Calculated properties

| Crystal | Space group | System | Theory | Result |
|---|---|---|---|---|
| K₂S₃(100) | Cmc2₁ | 14.3 Å film | HSE | average nearest-neighbor distance 2.502 Å; film thickness t from the outermost nuclear positions 14.06 Å; minimum nearest-neighbour distance 2.052 Å |
| NbCuSn(010) | Pnma | 5.8 Å film | r²SCAN | average nearest-neighbor distance 2.548 Å; film thickness t from the outermost nuclear positions 4.906 Å; minimum nearest-neighbour distance 2.451 Å |
| K₂CdSnS₄(100) | I4̄ | 7.2 Å film | HSE | average nearest-neighbor distance 2.596 Å; film thickness t from the outermost nuclear positions 5.991 Å; minimum nearest-neighbour distance 2.315 Å |
| Ti₂VGe₂(100) | P4/mbm | 9.8 Å film | r²SCAN | average nearest-neighbor distance 2.561 Å; film thickness t from the outermost nuclear positions 8.731 Å; minimum nearest-neighbour distance 2.512 Å |
| GeAs₂Te₄ | R3̄m | sheet, 1 layer | r2SCAN+rVV10 | average nearest-neighbor distance 2.866 Å; distance between the outermost atomic planes 10.35 Å; cell length a 4.068 Å |
| YCo₂BGe(100) | I4mm | 7.4 Å film | r²SCAN | average nearest-neighbor distance 2.149 Å; film thickness t from the outermost nuclear positions 5.840 Å; minimum nearest-neighbour distance 1.897 Å |
| Ru₅Ir₄(100) | I4/mmm | 12.1 Å film | r²SCAN | average nearest-neighbor distance 2.598 Å; film thickness t from the outermost nuclear positions 10.55 Å; minimum nearest-neighbour distance 2.534 Å |
| Nb₃AsP₂(010) | Fdd2 | 10.7 Å film | r²SCAN | average nearest-neighbor distance 2.498 Å; film thickness t from the outermost nuclear positions 9.609 Å; minimum nearest-neighbour distance 2.378 Å |
| NiSi(110) | Pmmn | 8.8 Å film | r²SCAN | average nearest-neighbor distance 2.299 Å; film thickness t from the outermost nuclear positions 6.681 Å; minimum nearest-neighbour distance 2.278 Å |
| YBiSe(100) | P4/nmm | 6.3 Å film | r²SCAN | average nearest-neighbor distance 2.902 Å; film thickness t from the outermost nuclear positions 4.785 Å; minimum nearest-neighbour distance 2.717 Å |
| WMoGeSi₃(010) | Cmcm | 4.0 Å film | r²SCAN | average nearest-neighbor distance 2.484 Å; film thickness t from the outermost nuclear positions 2.801 Å; minimum nearest-neighbour distance 2.395 Å |
| Ca₃WN₃(0001) | P6₃/m | 12.5 Å film | GGA-PBEsol | average nearest-neighbor distance 2.073 Å; film thickness t from the outermost nuclear positions 10.25 Å; minimum nearest-neighbour distance 1.854 Å |
| KHgSe(001) | C2/m | 7.2 Å film | r²SCAN | average nearest-neighbor distance 2.940 Å; film thickness t from the outermost nuclear positions 4.338 Å; minimum nearest-neighbour distance 2.759 Å |
| BaMg₅Pt₂(010) | Immm | 4.1 Å film | r²SCAN | average nearest-neighbor distance 2.741 Å; film thickness t from the outermost nuclear positions 2.836 Å; minimum nearest-neighbour distance 2.559 Å |
| BaZnIn₃(100) | I4mm | 9.4 Å film | r²SCAN | average nearest-neighbor distance 2.944 Å; film thickness t from the outermost nuclear positions 7.502 Å; minimum nearest-neighbour distance 2.735 Å |
| CoPt₃ | - | (111) film, about 11 Å thick, with Zn for the outermost Co | GGA-PBEsol | average nearest-neighbor distance 2.671 Å; distance between the outermost atomic planes 9.091 Å; substituent–host nearest-neighbor distance in the film 2.712 Å |
| Ir₂Sn₃(010) | C2/c | 6.0 Å film | r²SCAN | average nearest-neighbor distance 2.553 Å; film thickness t from the outermost nuclear positions 4.609 Å; minimum nearest-neighbour distance 2.543 Å |
| Ti2Ni | I4/mcm | (100) surface, 11.9 Å film | r²SCAN | average nearest-neighbor distance 2.485 Å; film thickness t from the outermost nuclear positions 10.47 Å; minimum nearest-neighbour distance 2.396 Å |
| BeHfSi(112̄0) | P6₃/mmc | 5.5 Å film | r²SCAN | average nearest-neighbor distance 2.340 Å; film thickness t from the outermost nuclear positions 3.933 Å; minimum nearest-neighbour distance 2.143 Å |
| PtSbAs(001) | P2₁3 | 6.2 Å film | r²SCAN | average nearest-neighbor distance 2.500 Å; film thickness t from the outermost nuclear positions 4.532 Å; minimum nearest-neighbour distance 2.425 Å |
| YRuSi(100) | P4/nmm | 14.6 Å film | r²SCAN | average nearest-neighbor distance 2.571 Å; film thickness t from the outermost nuclear positions 12.63 Å; minimum nearest-neighbour distance 2.392 Å |
| TaWAu | - | (100) film, about 8 Å thick, with Cu for the outermost Au | GGA-PBEsol | average nearest-neighbor distance 2.655 Å; distance between the outermost atomic planes 6.451 Å; substituent–host nearest-neighbor distance in the film 2.589 Å |
| VMo₄Ge₃(101) | I4/mcm | 6.5 Å film | r²SCAN | average nearest-neighbor distance 2.549 Å; film thickness t from the outermost nuclear positions 5.253 Å; minimum nearest-neighbour distance 2.440 Å |
| Sr₂CeO₄(100) | Pbam | 9.1 Å film | HSE | average nearest-neighbor distance 2.273 Å; film thickness t from the outermost nuclear positions 8.403 Å; minimum nearest-neighbour distance 2.062 Å |